Calculated properties

formula, space group, case, observed, functional, remark, result
Si5C, "I-4m2, #119", "(100) slab, H-terminated 3.6 Å slab", -, r²SCAN, -, ionization potential 4.5 eV
ordered Hf0.5Ti0.5O2, "P2_1/m, #11", "(010) slab, d_slab = 7.3 Å", "Hf0.5Ti0.5O2 (orthorhombic, Pbcn): optical gap = 3.42 eV (nanostructure, nanocrystalline sputtered film, allowed indirect transition, optical transmission)", HSEsol, "doubtful: the cells may differ in a second way, such as a distortion that only some of them made, so their differences needn't come from the stated change", theoretical energy gap 5.0 eV
Si4CGe3, Amm2, "P substituting for C, 1 in 4", -, GGA-PBEsol, -, N(E) within ~0.4 eV of EF 0.147 states/eV per atom
Ti-Rh-Co-Al compound TiRhCoAl, "P4mm, #99", -, -, vdW-DF2, -, N(E) within ~0.4 eV of EF 0.704 states/eV per atom